shorted capacitor of wurtzite Al0.67Sc0.33N (0001) on Pt(111) and under Nb-ended NbN(111), 8 cation planes thick, ordered alloy with zigzag chains of the rarer cation, fcc Pt and rock-salt NbN strained to fit the film, abrupt single-domain model, at the top electrode
functional: RPBE on r²SCAN+rVV10 geometries
remark: the same calculation in r2SCAN+rVV10 missed its lab check; the top electrode is strained by up to 5.0%; a band edge is near the Fermi level in r2SCAN+rVV10, so carriers may spill into the film; includes any change in the interface's bonding
electron barrier change ΔΦ<sub>n</sub> upon polarization switching (away from the electrode minus toward it): 0.96 eV

shorted metal-ferroelectric-metal structure of Pca2_1 Hf<sub>0.5</sub>Zr<sub>0.5</sub>O<sub>2</sub>(001) with Mo(111) as top and bottom electrodes, film: 8 cation layers, ordered alloy, single domain, electrodes: BCC Mo strained to film, interfaces: abrupt, polarization reference: cubic fluorite
functional: RPBE on r²SCAN+rVV10 geometries
remark: the same calculation in r2SCAN+rVV10 missed its lab check; the electrode is strained by up to 6.3%; an electrode reconstructed; includes any change in the interface's bonding
electron barrier change ΔΦ<sub>n</sub> upon polarization switching (away from the electrode minus toward it): -1.05 eV

a shorted capacitor of wurtzite AlN (0001) between Ru(0001) electrodes, 8 cation planes thick, hcp Ru strained to fit the film, abrupt single-domain model, with 1/3 N removed for each outermost cation at its top interface, at the top electrode
functional: PBEsol on r²SCAN+rVV10 geometries
remark: the same calculation in r2SCAN+rVV10 missed its lab check; a band edge may be pinned at the Fermi level; includes any change in the interface's bonding
electron barrier change ΔΦ<sub>n</sub> upon polarization switching (away from the electrode minus toward it): 1.74 eV

short-circuited HfN(111)/HfO<sub>2</sub>(001)/HfN(111) capacitor with a polar Pca2_1 film and N-terminated electrodes, 8-cation-layer film, NaCl-type HfN coherently strained to it, single domain, atomically abrupt interfaces, cubic fluorite as the polarization reference
functional: TASK on r²SCAN+rVV10 geometries
remark: the same calculation in r2SCAN+rVV10 missed its lab check; the electrode is strained by up to 5.8%; an electrode reconstructed; includes any change in the interface's bonding
electron barrier change ΔΦ<sub>n</sub> upon polarization switching (away from the electrode minus toward it): -0.25 eV

wurtzite Al<sub>0.67</sub>Sc<sub>0.33</sub>N(0001) capacitor with short-circuited Mo(110) electrodes, 8 cation planes thick, ordered alloy with zigzag chains of the rarer cation, bcc Mo strained to fit the film, abrupt single-domain model, with Al in place of all the outermost cations at its top interface, at the bottom electrode
functional: TASK on r²SCAN+rVV10 geometries
remark: the same calculation in r2SCAN+rVV10 missed its lab check; includes any change in the interface's bonding
electron barrier change ΔΦ<sub>n</sub> upon polarization switching (away from the electrode minus toward it): -0.55 eV

wurtzite-phase Al<sub>0.67</sub>Sc<sub>0.33</sub>N (0001) layer between two grounded Ti-terminated TiN (111) contacts, 8 cation planes thick, ordered alloy with zigzag chains of the rarer cation, rock-salt TiN strained to fit the film, abrupt single-domain model, with Ta in place of the metal of the electrode's first plane at its top interface, at the bottom electrode
functional: TASK on r²SCAN+rVV10 geometries
remark: the same calculation in r2SCAN+rVV10 missed its lab check; the electrode is strained by up to 5.6%; an electrode reconstructed; includes any change in the interface's bonding
electron barrier change ΔΦ<sub>n</sub> upon polarization switching (away from the electrode minus toward it): -1.16 eV

shorted metal-ferroelectric-metal structure of Pca2_1 ZrO<sub>2</sub>(001) with W(110) as top and bottom electrodes, 8 cation planes thick, bcc W strained to fit the film, abrupt single-domain model, polarization counted from cubic fluorite, with 1/2 N added for each outermost cation at its top interface, at the top electrode
functional: r²SCAN+rVV10
remark: this method missed its lab check; includes any change in the interface's bonding
electron barrier change ΔΦ<sub>n</sub> upon polarization switching (away from the electrode minus toward it): 0.02 eV
λ<sub>eff</sub>: 0.002 angstrom

shorted ferroelectric capacitor with P4mm PbZr<sub>0.5</sub>Ti<sub>0.5</sub>O<sub>3</sub>(001) meeting the terminal Rh plane of RhAl(001) at both interfaces, 17 cation planes thick, ending in (Zr,Ti)O2, ordered alloy, CsCl-type RhAl strained to fit the film, abrupt single-domain model
functional: TASK on r²SCAN+rVV10 geometries
remark: the same calculation in r2SCAN+rVV10 missed its lab check; the electrode is strained by up to 5.2%; carriers spilled into the film in r2SCAN+rVV10, so barriers and fields reflect a pinned band edge, not the interface; includes any change in the interface's bonding
electron barrier change ΔΦ<sub>n</sub> upon polarization switching (away from the electrode minus toward it): 1.65 eV

wurtzite-phase Zn<sub>0.67</sub>Mg<sub>0.33</sub>O (0001) layer between two grounded Ir-terminated IrAl (001) contacts, thickness 8 cation layers, zigzag-chain ordering of the minority cation, IrAl in the CsCl structure strained to the film's in-plane lattice, single domain, abrupt interfaces
functional: PBEsol with a finer k-mesh on r²SCAN+rVV10 geometries
remark: the same calculation in r2SCAN+rVV10 missed its lab check; the electrode is strained by up to 6.2%; a band edge is near the Fermi level in r2SCAN+rVV10, so carriers may spill into the film; includes any change in the interface's bonding
electron barrier change ΔΦ<sub>n</sub> upon polarization switching (away from the electrode minus toward it): -0.74 eV

short-circuited TiN(111)/HfO<sub>2</sub>(001)/TiN(111) capacitor with a polar Pca2_1 film and Ti-terminated electrodes, 8 cation planes thick, rock-salt TiN strained to fit the film, abrupt single-domain model, polarization counted from cubic fluorite, with 1/2 O removed and 1/2 N added for each outermost cation at its top interface, at the bottom electrode
functional: TASK on r²SCAN+rVV10 geometries
remark: the same calculation in r2SCAN+rVV10 missed its lab check; a band edge is near the Fermi level in r2SCAN+rVV10, so carriers may spill into the film; electrons in the film probably pin an interface's barrier; includes any change in the interface's bonding
electron barrier change ΔΦ<sub>n</sub> upon polarization switching (away from the electrode minus toward it): -0.27 eV

short-circuited Rh/o-Hf<sub>0.5</sub>Zr<sub>0.5</sub>O<sub>2</sub>/Rh heterostructure (polar Pca2_1 phase, all layers (111)-oriented), 6 cation planes thick, ordered alloy, fcc Rh strained to fit the film, abrupt single-domain model, polarization counted from cubic fluorite, with 1/2 O added and 1/2 H added for each outermost cation at its top interface, at the top electrode
functional: TASK on r²SCAN+rVV10 geometries
remark: the same calculation in r2SCAN+rVV10 missed its lab check; includes any change in the interface's bonding
electron barrier change ΔΦ<sub>n</sub> upon polarization switching (away from the electrode minus toward it): -0.30 eV

a shorted capacitor of polar (Pca21) Hf0.5Zr0.5O2 (001) between Ti-ended TiN(111) electrodes, 10 cation planes thick, ordered alloy, rock-salt TiN strained to fit the film, abrupt single-domain model, polarization counted from cubic fluorite
functional: TASK on r²SCAN+rVV10 geometries
remark: the same calculation in r2SCAN+rVV10 missed its lab check; includes any change in the interface's bonding
electron barrier change ΔΦ<sub>n</sub> upon polarization switching (away from the electrode minus toward it): 0.61 eV

(0001)-oriented wurtzite-type Al<sub>0.67</sub>Sc<sub>0.33</sub>N between Ru(0001) electrodes at zero bias, 8 cation planes thick, ordered alloy with zigzag chains of the rarer cation, hcp Ru strained to fit the film, abrupt single-domain model, with 1/3 N removed for each outermost cation at its top interface, at the bottom electrode
functional: PBEsol on r²SCAN+rVV10 geometries
remark: the same calculation in r2SCAN+rVV10 missed its lab check; includes any change in the interface's bonding
electron barrier change ΔΦ<sub>n</sub> upon polarization switching (away from the electrode minus toward it): -0.38 eV

a shorted capacitor of wurtzite ZnO (0001) between Re(0001) electrodes, 8 cation planes thick, hcp Re strained to fit the film, single domain
functional: RPBE on r²SCAN+rVV10 geometries
remark: the same calculation in r2SCAN+rVV10 missed its lab check; an interface reacted; a band edge is near the Fermi level in r2SCAN+rVV10, so carriers may spill into the film; includes any change in the interface's bonding
electron barrier change ΔΦ<sub>n</sub> upon polarization switching (away from the electrode minus toward it): -0.77 eV

shorted ferroelectric capacitor with P4mm PbZr<sub>0.5</sub>Ti<sub>0.5</sub>O<sub>3</sub>(001) meeting the terminal Ni plane of NiAl(001) at both interfaces, 17 cation planes thick, ending in PbO, ordered alloy, CsCl-type NiAl strained to fit the film, abrupt single-domain model
functional: spin-polarized r²SCAN+rVV10 on geometries relaxed without spin
remark: the same calculation in r2SCAN+rVV10 missed its lab check; includes any change in the interface's bonding
electron barrier change ΔΦ<sub>n</sub> upon polarization switching (away from the electrode minus toward it): 0.75 eV

short-circuited WN/wz-ZnO/WN heterostructure (N-terminated electrodes, all layers (0001)-oriented), t<sub>FE</sub> = 8 cation layers, WN (NiAs type) strained to match the FE, single domain, abrupt metal/FE interfaces
functional: PBEsol on r²SCAN+rVV10 geometries
remark: the same calculation in r2SCAN+rVV10 missed its lab check; an electrode reconstructed; a band edge is near the Fermi level in r2SCAN+rVV10, so carriers may spill into the film; includes any change in the interface's bonding
electron barrier change ΔΦ<sub>n</sub> upon polarization switching (away from the electrode minus toward it): -0.26 eV

shorted capacitor of wurtzite Al0.67Sc0.33N (0001) on Mo(110) and under Ti-ended TiN(111), 8 cation planes thick, ordered alloy with zigzag chains of the rarer cation, bcc Mo and rock-salt TiN strained to fit the film, abrupt single-domain model, at the top electrode
functional: PBEsol with a finer k-mesh on r²SCAN+rVV10 geometries
remark: the same calculation in r2SCAN+rVV10 missed its lab check; the top electrode is strained by up to 5.6%; includes any change in the interface's bonding
electron barrier change ΔΦ<sub>n</sub> upon polarization switching (away from the electrode minus toward it): -0.98 eV

short-circuited Ir/o-Hf<sub>0.5</sub>Zr<sub>0.5</sub>O<sub>2</sub>/Ir heterostructure (polar Pca2_1 phase, all layers (111)-oriented), 6 cation planes thick, ordered alloy, fcc Ir strained to fit the film, abrupt single-domain model, polarization counted from cubic fluorite, with 1/2 O removed and 1/2 N added for each outermost cation at its top interface, at the top electrode
functional: PBEsol on r²SCAN+rVV10 geometries
remark: the same calculation in r2SCAN+rVV10 missed its lab check; includes any change in the interface's bonding
electron barrier change ΔΦ<sub>n</sub> upon polarization switching (away from the electrode minus toward it): 0.22 eV